Calculated properties

Task: estimate the GGA-PBEsol result for HfZr2 in P6/mmm, #191 (-1.5% biaxial strain in the (0001) plane, other dimensions held).
Answer: density of states within about 0.2 eV of the Fermi level 0.734 states/eV per atom, mean Fermi velocity 4.075 10⁵ m/s, energy relative to the unstrained cell 8.320 meV/atom and mean in-plane stress, positive in tension -4.248 GPa

Q: What does OFR2 give for Mg5GaSn in P4/mmm, #123?
A: The density of states within about 0.2 eV of the Fermi level is 0.279 states/eV per atom.

Q: What does WC give for Zr2Al in I4/mcm, #140 (+1.5% uniaxial strain along [100])?
A: The density of states within about 0.2 eV of the Fermi level is 1.193 states/eV per atom.

Task: estimate the HSE result for Ni5AgSn2 in Amm2, #38.
Answer: density of states within about 0.2 eV of the Fermi level 0.398 states/eV per atom

Task: estimate the LDA result for Ti2P2TeSe in Imm2.
Answer: density of states within about 0.2 eV of the Fermi level 0.091 states/eV per atom

Task: estimate the HSE result for vanadium disilicide in Fm-3m, #225.
Answer: density of states within about 0.2 eV of the Fermi level 0.513 states/eV per atom and mean Fermi velocity 6.152 10⁵ m/s

Task: estimate the r²SCAN+rVV10 result for CuPdP in P4/nmm, #129.
Answer: density of states within about 0.2 eV of the Fermi level 0.523 states/eV per atom

Q: What does r²SCAN give for L12 NbRu3 (-0.8% biaxial strain in the (111) plane)?
A: The density of states within about 0.2 eV of the Fermi level is 1.017 states/eV per atom, the mean Fermi velocity is 5.210 10⁵ m/s, the energy relative to the unstrained cell is 3.528 meV/atom and the mean in-plane stress, positive in tension is -5.003 GPa.

Task: estimate the HSE result for SnSTe in C2/m, #12 (+0.8% biaxial strain in the (100) plane).
Answer: density of states within about 0.2 eV of the Fermi level 0.109 states/eV per atom

Task: estimate the r²SCAN result for Cu7Al in Fm-3m, #225 (on the lattice of Rh7Al).
Answer: density of states within about 0.2 eV of the Fermi level 0.263 states/eV per atom

Task: estimate the GGA-PBEsol result for SrYCd4 in I-4m2, #119 (on the lattice of SrYGa4).
Answer: density of states within about 0.2 eV of the Fermi level 0.837 states/eV per atom

Task: estimate the AM05 result for Ba2MgAu in P4/mmm, #123.
Answer: density of states within about 0.2 eV of the Fermi level 0.977 states/eV per atom and mean Fermi velocity 4.100 10⁵ m/s

Q: What does optB88-vdW give for SnGe2Se6 in C2/m, #12 (on the lattice of SnPt2Se6)?
A: The density of states within about 0.2 eV of the Fermi level is 0.454 states/eV per atom.

Task: estimate the HSE03+SOC result for Sc2SiTe in R-3m (+2% biaxial strain in the (10-10) plane).
Answer: density of states within about 0.2 eV of the Fermi level 0.134 states/eV per atom, energy relative to the unstrained cell 7.514 meV/atom and mean in-plane stress, positive in tension 2.567 GPa

Q: What does GGA-PBEsol give for Y4AsP2Se in P2/m, #10 (-0.75% biaxial strain in the (001) plane)?
A: The density of states within about 0.2 eV of the Fermi level is 0.208 states/eV per atom, the energy relative to the unstrained cell is 1.285 meV/atom and the mean in-plane stress, positive in tension is -1.217 GPa.

Q: What does LDA give for AgCuSn in Cc, #9?
A: The density of states within about 0.2 eV of the Fermi level is 0.279 states/eV per atom.

Task: estimate the SCAN result for YRuIn5 in P4/mmm, #123.
Answer: density of states within about 0.2 eV of the Fermi level 0.370 states/eV per atom

Task: estimate the r²SCAN+D3(BJ)-ATM result for BaRu2Sn in R-3m, #166.
Answer: density of states within about 0.2 eV of the Fermi level 0.517 states/eV per atom, mean Fermi velocity 4.493 10⁵ m/s, spin polarisation near the Fermi level 59.38 % and largest spin moment on one atom 0.844 μB

Q: What does GGA-PBEsol give for NbMo2 in Cmcm (at 4 GPa)?
A: The density of states within about 0.2 eV of the Fermi level is 0.511 states/eV per atom.

Q: What does vdW-DF-cx give for Pb2TeSe6 in C2/m, #12 (remark: doubtful)?
A: The density of states within about 0.2 eV of the Fermi level is 0.196 states/eV per atom.

Task: estimate the GGA-PBEsol result for MgTiRuIr in F-43m (-1% biaxial strain in the (111) plane).
Answer: density of states within about 0.2 eV of the Fermi level 0.698 states/eV per atom, mean Fermi velocity 4.427 10⁵ m/s, energy relative to the unstrained cell 3.007 meV/atom and mean in-plane stress, positive in tension -3.451 GPa

Task: estimate the SCAN result for Cr2In in I4/mmm, #139.
Answer: density of states within about 0.2 eV of the Fermi level 0.735 states/eV per atom and mean Fermi velocity 3.530 10⁵ m/s

Q: What does MS1 give for TiCo2Ge in Fm-3m, #225 (on the lattice of TiCo2Si)?
A: The density of states within about 0.2 eV of the Fermi level is 0.207 states/eV per atom, the mean Fermi velocity is 4.523 10⁵ m/s, the spin polarisation near the Fermi level is 100 % and the largest spin moment on one atom is 1.115 μB.

Task: estimate the rSCAN result for hcp Au in P63/mmc (started as hcp).
Answer: density of states within about 0.2 eV of the Fermi level 0.279 states/eV per atom and mean Fermi velocity 13.97 10⁵ m/s